According to PBEsol, In3B2PAs4 [Imm2] has a lowest optical phonon at the zone centre (negative if imaginary) of 25.53 cm⁻¹.

According to EAM (force field), Ta2WCo9 [P-3m1] has a volume of 12.3 Å³/atom.

According to r²SCAN+SOC, the (11-20) surface of La2PTe [R3m] (8.5 Å film) has a density of states within about 0.2 eV of the Fermi level of 0.531 states/eV per atom.

According to LDA, the (0001) surface of Mg4In3 [P63/m] (5.3 Å film) has a density of states within about 0.2 eV of the Fermi level of 0.483 states/eV per atom.

At the PBEsol level, the TlCNS(010) surface [Pbcm] (d_slab = 6.7 Å) shows an ionization energy of 5.82 eV.

At the r²SCAN+D3(BJ)-ATM level, Ag3CuIn [Pnma] shows a density of states within about 0.4 eV of the Fermi level of 0.259 states/eV per atom.

According to PBEsol, a vanadium dopant on a Ti site in Ag2CuTiS4 [I-42m] (1/4 substitution) has a density of states within about 0.4 eV of the Fermi level of 0.479 states/eV per atom.

According to HSE06, Sn2Si5 [C2/m] has a formation energy of 0.11 eV/atom.

According to r2SCAN, wurtzite InN (remark: doubtful: the gap is so narrow that the bands may be crossed or inverted) has a theoretical smallest direct gap of 0.075 eV. As measured, it has a band gap of 0.69 eV (wurtzite, 0 K).

According to PET-OMat-S (machine-learned potential), Hf6Al2N [Fm-3m] has a bulk modulus of 132 GPa.

At the SCAN+rVV10 level, a Rb_Sr center (8-fold site) in beta-Sr2SiO4 (1/8 substitution) shows a net spin moment of the cell of 0.999 μB and a largest spin moment on one atom of 0.200 μB.

According to HSE06, the (10-10) surface of RuRh2Ga3 [P-3m1] (3.7 Å film) has a work function of 4.73 eV.

At the WC level, a Sb_P^{×} center in In6P2As3Sb [P2/m] (24-atom cell, chemical potentials of the pure elements) (remark: doubtful: it includes the strain energy of another functional's geometry) shows a formation energy of 0.00 eV.

At the HSE06 level, a Pd_Ag center (site 6 of 6) in Ag2Cu [P3m1] (1/24 substitution) shows a density of states within about 0.4 eV of the Fermi level of 0.226 states/eV per atom.

At the r²SCANh level, a Se_Te center (next to 2 Bi, 3 In and 1 Sb) in In2BiSbTe4 [P2/m] (1/16 substitution) (remark: doubtful) shows a theoretical gap between filled and empty levels of 0.198 eV.

At the PBEsol level, a C_i^{×} center in Pd5Au [C2/m] (36-atom supercell) shows a density of states within about 0.4 eV of the Fermi level of 1.355 states/eV per atom.